Simulation summary

Crystal, Space group, System, Theory, Remark, Result
SrMgZn4, P6/mmm, -, HSE06 hybrid DFT, -, energy of formation -0.20 eV per atom
MoTl2O2S2, "C2/c, monoclinic", -, HSE12s, without LO-TO splitting, top optical phonon 924 cm⁻¹
CsBrF2, R-3m, -, r2SCAN meta-GGA, -, theoretical smallest direct gap 3.733 eV
RhAg2RbF6, "R-3, rhombohedral", "+1.6% biaxial strain in (11-20), no Poisson relaxation", r2SCAN meta-GGA, -, lowest optical phonon at the zone centre (negative if imaginary) 59.80 cm⁻¹; mean electronic relative permittivity 2.788; long-wavelength refractive index (mean over directions) 1.670
Al5P4As, "I-4m2, tetragonal", -, r2SCAN meta-GGA, -, lowest optical phonon at the zone centre (negative if imaginary) 92.54 cm⁻¹; mean lattice thermal conductivity at 300 K 53.88 W/(m K); lattice thermal conductivity across the c axis at 300 K 64.63 W/(m K); mean lattice thermal conductivity at 300 K with a single isotope of each element 53.88 W/(m K)
AuBa2, "C2/m, monoclinic", -, HSEsol+SOC, -, density of states within about 0.4 eV of the Fermi level 0.811 states/eV per atom
rhombohedral barium bismuthate, "R-3, rhombohedral", "(11-20) biaxial strain, ε = +0.75%", r2SCAN meta-GGA, -, "mean in-plane stress, positive in tension 0.691 GPa"
CrC, Fm-3m, "+1.6% biaxial strain in the (110) plane, other dimensions held", optB88-vdW, -, net moment 0.78 μB per atom
Cd3ZnSeTe3, "Pmm2, orthorhombic", -, DFT (PBEsol), doubtful: two programs disagree under PBEsol, mean electronic relative permittivity 8.983; long-wavelength refractive index (mean over directions) 2.997
Cd5Se3Te2, "R3m, rhombohedral", uniaxially strained by -1.5% along [0001], bond-order (force field), -, lowest optical phonon at the zone centre (negative if imaginary) 31.70 cm⁻¹
InZnAgTi, "P4mm, tetragonal", -, DFT (PBEsol), -, elastic Debye temperature 299.4 K
InSc2N, "P6_3/mmc, hexagonal", -, PET-OMat-S (machine-learned potential), without LO-TO splitting, top optical phonon 459 cm⁻¹
Ag6AsPS8, "Pm, monoclinic", -, DFT (PBEsol), -, theoretical band gap 0.51 eV
Hg2LiBSe4, "I-4, tetragonal", "(001) biaxial strain, ε = -3%", WC, -, "energy relative to the unstrained cell 9.399 meV/atom; mean in-plane stress, positive in tension -2.218 GPa"
WZrN, "Imma, orthorhombic", -, r2SCAN meta-GGA, -, resistivity at 300 K 28.6 μΩ cm
YPtAuAg, I-4m2, +1% uniaxial strain along [001], HSE06 hybrid DFT, -, theoretical band gap 0.00 eV